According to r2SCAN+rVV10, Mo(100) + 2.5 Br/nm² (adsorbed on the bare surface) (0.79 nm² cell) (remark: r2SCAN+rVV10's magnetism here may be an artefact) has a mean Bader charge of added Br bonded to 4 Mo of -0.63 e and an average Br–Mo bond length of added Br bonded to 4 Mo of 2.799 Å.

According to r2SCAN+rVV10, a reconstructed alpha-cristobalite SiO2(101) slab with NH2, 0.6 NH2 per nm² swapped for F (1.63 nm² cell) (remark: the surface is metastable, as it has a lower form) has a mean Bader charge of added F bonded to 1 Si of -0.87 e and an average F–Si bond length of added F bonded to 1 Si of 1.583 Å.

At the r2SCAN+rVV10 level, Ru(10-10) + 6.5 Cl/nm² (adsorbed on the bare surface) (0.92 nm² cell) (remark: r2SCAN+rVV10's magnetism here may be an artefact) shows a mean Bader charge of added Cl bonded to 3 Ru of -0.45 e and an average Cl–Ru bond length of added Cl bonded to 3 Ru of 2.466 Å.

At the r2SCAN+rVV10 level, hydroxylated tetragonal SrTiO3(001) (SrO termination, reconstructed) with Sr-Sr bridging OH and lattice OH, after adsorbing 5.0 HCl per nm² (1.21 nm² cell) (remark: a rebuilt layer, which a real surface needn't reach) shows a mean Bader charge of added Cl bonded to 3 Sr of -0.82 e and an average Cl–Sr bond length of added Cl bonded to 3 Sr of 2.926 Å.